Simulation summary

With PBEsol ΔSCF on r2SCAN+rVV10 geometries, we obtain for a C atom (in CO; bonded to O, and to Ru of the surface) of reacted COS (split into CO (on Ru) and S (on Ru)) on clean Ru(0001) (coverage = 0.99/nm2) (remark: not checked against measurements; other products may be lower) a ΔBE(C 1s) vs. C bonded to O and S in COS(g), bare-surface work function added of -4.41 eV. Calculations on a C atom (bonded to 3 H and C) of intact adsorbed EtOH on bare NiSi(010), in the setting Pnma, whose b is the shortest axis (coverage 0.89 per nm²) with RPBE ΔSCF on r2SCAN+rVV10 geometries (remark: not checked against measurements; the thin slab distorts; the surface is metastable, as it has a lower form; the hole is probably overscreened in this small cell) yield a core-level C 1s binding-energy shift (relative to C bonded to 3 H and C in gaseous EtOH, after adding the adsorbate-free surface's work function) of -0.52 eV. With r2SCAN ΔSCF on r2SCAN+rVV10 geometries, we obtain for a C atom (in C3H9AlNO; bonded to H, O and 2 C) of the adsorbed product of the step O-AlMe(OiPr)* + NH3 → O-Al(NH2)(OiPr)* + CH4 (earlier: AlMe2(OiPr) monomer binds at O-H and loses Me as CH4) on α-cristobalite SiO2 (101) with silanol number αOH = 4.9 nm⁻² (single silanols) (coverage = 0.61/nm2) (remark: not checked against measurements; the product may have lower forms) a ΔBE(C 1s) vs. C bonded to H, O and 2 C in AlMe2(OiPr)(g) of 0.06 eV, an initial-state part of the C 1s shift (relative to C bonded to H, O and 2 C in gaseous AlMe2(OiPr)) of 0.60 eV and a final-state (screening) part of the C 1s shift (relative to C bonded to H, O and 2 C in gaseous AlMe2(OiPr)) of -0.54 eV. Calculations on a C atom (bonded to 3 C and N) of intact adsorbed tBuNH2 on adsorbate-free CoSi2(111) cut to expose an intact Si-Co-Si sandwich layer (coverage = 0.91/nm2) with RPBE ΔSCF on r2SCAN+rVV10 geometries (remark: not checked against measurements) yield a core-level C 1s binding-energy shift (relative to C bonded to N and 3 C in gaseous tBuNH2, after adding the adsorbate-free surface's work function) of 0.24 eV. Calculations on a C atom (in C2H5; bonded to 2 H and C, and to Ir of the surface) of reacted ZnEt2 (split into C2H5Zn (on Ir) and C2H5 (on Ir)) on clean Ir(111) (coverage = 0.98/nm2) with PBEsol ΔSCF on r2SCAN+rVV10 geometries (remark: not checked against measurements; other products may be lower) yield a core-level C 1s binding-energy shift (relative to C bonded to 2 H, C and Zn in gaseous ZnEt2, after adding the adsorbate-free surface's work function) of -0.97 eV. Calculations on a C atom (bonded to 2 H, N and C) of intact adsorbed HNEtMe on Si(100)-p(2×2) (clean, buckled dimers) (coverage = 0.85/nm2) with r2SCAN ΔSCF on r2SCAN+rVV10 geometries (remark: not checked against measurements) yield a core-level C 1s binding-energy shift (relative to C bonded to 2 H, N and C in gaseous HNEtMe) of 0.17 eV, an initial-state part of the C 1s shift (relative to C bonded to 2 H, N and C in gaseous HNEtMe) of 2.16 eV and a final-state (screening) part of the C 1s shift (relative to C bonded to 2 H, N and C in gaseous HNEtMe) of -1.99 eV. With HSE06 ΔSCF, we obtain for a C atom (bonded to 1 H at 1.09 Å and 3 Si at 1.99 to 2.01 Å; 0.5 Å into the amorphous SiO2 from the interface at the Si face (0001) of 4H-SiC) in a stack of SiO2 on the basal planes of 4H-SiC (remark: atoms' shifts narrowly missed their lab check; one small model of the interface; includes this model's interface dipole) a ΔBE(C 1s) vs. the 4H-SiC interior mean of 0.44 eV. With r2SCAN ΔSCF, we obtain for B on Si's site next to interstitial C in 4H-SiC (P63mc) (4H polytype, charge -1, on the Si site with 4 C at 1.88 to 1.89 Å, atom: C with 1 B at 1.57 Å and 3 Si at 1.83 to 1.93 Å, 1.6 Å from the defect) (remark: such values missed their lab check) a C 1s core-level shift relative to the same site in the perfect crystal of -0.75 eV, a C 1s XPS chemical shift vs. the mean of all carbon sites in the defect-free crystal of -0.72 eV, an initial-state C 1s binding-energy shift with respect to the corresponding site in the pristine crystal of -0.77 eV and a final-state relaxation contribution to the C 1s BE shift from the perfect-lattice value at the same site of 0.02 eV. With HSE06 ΔSCF on r2SCAN+rVV10 geometries, we obtain for a C atom (bonded to H, C and 2 Co) of intact adsorbed dicobalt hexacarbonyl tert-butylacetylene on bare amorphous InGaZnO4 (coverage 0.86 per nm²) (remark: not checked against measurements; one small patch, and a learned potential made the glass) a core-level C 1s binding-energy shift (relative to C bonded to H, C and 2 Co in gaseous CCTBA) of -0.11 eV. With RPBE ΔSCF on r2SCAN+rVV10 geometries, we obtain for a C atom (in C6H6, which has no bond to the surface; bonded to H and 2 C; one of 6 alike) of reacted (benzene)(1,3-cyclohexadiene)ruthenium (split into C6H8Ru (on Mo and O) and C6H6 (with no bond to the surface)) on Mo(110)-(2×1)-O (θ = 1/2, 3-fold hollow sites) (coverage = 0.89/nm2) (remark: not checked against measurements; other products may be lower; a charge-transfer final state, so the main line may lie higher) a core-level C 1s binding-energy shift (relative to C bonded to H, 2 C and Ru in gaseous Ru(C6H6)(chd), 1.41, 1.42 and 2.21 Å from its heavy neighbours, after adding the adsorbate-free surface's work function) of -1.20 eV. With PBEsol ΔSCF on r2SCAN+rVV10 geometries, we obtain for a C atom (bonded to H, O and 2 C) of intact adsorbed iPrOH on hydroxylated m-HfO2(-111) with terminal and bridging OH coverages of 2.3 and 2.3 nm⁻² (coverage = 0.76/nm2) (remark: not checked against measurements) a core-level C 1s binding-energy shift (relative to C bonded to H, O and 2 C in gaseous iPrOH) of -0.66 eV. With r2SCAN ΔSCF on r2SCAN+rVV10 geometries, we obtain for a C atom (in C2H6AlO3; bonded to 3 H and Al) of the adsorbed product of the step O-AlMe2* + O3 → O-AlMe(CH2-OOOH)* (earlier: AlMe3 monomer binds at O-H and loses Me as CH4) on α-Al2O3 (0001) (hydroxylated, bridging OH: 15.3 nm⁻²) (coverage = 0.73/nm2) (remark: not checked against measurements; the product may have lower forms) a chemical shift of the carbon 1s binding energy relative to carbon bound to 3 H and Al in vapour-phase trimethylaluminium of -2.01 eV, a C 1s core-electron binding-energy shift excluding final-state relaxation, relative to C coordinated by 3 H and Al in gas-phase AlMe₃ of -1.13 eV and a final-state (screening) part of the C 1s shift (relative to C bonded to 3 H and Al in gaseous AlMe3) of -0.88 eV. Calculations on a C atom (in C2H6In; bonded to 3 H and In; one of 2 alike) of reacted InMe3 (split into C2H6In (on N) and CH3 (on Si)) on a-Si3N4 with 4.3 NH2/nm² and 4.3 NH/nm² (coverage = 0.86/nm2) with r2SCAN ΔSCF on r2SCAN+rVV10 geometries (remark: not checked against measurements; one small patch, and a learned potential made the glass; the surface is metastable, as it has a lower form; other products may be lower) yield a C 1s core-level shift relative to C bonded to 3 H and In in gas-phase InMe3 of -1.33 eV, an initial-state part of the C 1s shift (relative to C bonded to 3 H and In in gaseous InMe3) of -0.23 eV and a final-state (screening) part of the C 1s shift (relative to C bonded to 3 H and In in gaseous InMe3) of -1.10 eV. Calculations on a C atom (in C4F4; bonded to F and C, and to Ni and Al of the surface) of reacted hexafluorobutadiene (split into 2 × F (on Al) and C4F4 (on Al and Ni)) on bare NiAl (110) substrate (coverage = 1.08/nm2) with PBEsol ΔSCF on r2SCAN+rVV10 geometries (remark: not checked against measurements; other products may be lower) yield a vacuum-referenced C 1s binding-energy shift (work function of the adsorbate-free surface added) vs. gas-phase C4F6 (C bonded to 2 F and C) of -5.49 eV. Calculations on a C atom (bonded to H and 2 C; one of 4 alike) of intact adsorbed benzotriazole on bare TiN (100) substrate (coverage = 0.86/nm2) with RPBE ΔSCF on r2SCAN+rVV10 geometries (remark: not checked against measurements) yield a core-level C 1s binding-energy shift (relative to C bonded to H and 2 C in gaseous benzotriazole, 1.38 and 1.40 Å from its heavy neighbours, after adding the adsorbate-free surface's work function) of -3.33 eV. Calculations on a C atom (bonded to H, C and N; 3.0 Å above the adsorbate-free surface's top heavy atom) of intact adsorbed imidazole on clean Cu(111) (coverage = 1.14/nm2) with PBEsol ΔSCF on r2SCAN+rVV10 geometries (remark: not checked against measurements; the hole is probably overscreened in this small cell) yield a core-level C 1s binding-energy shift (relative to C bonded to H, C and N in gaseous imidazole, 1.37 and 1.37 Å from its heavy neighbours, after adding the adsorbate-free surface's work function) of -0.21 eV.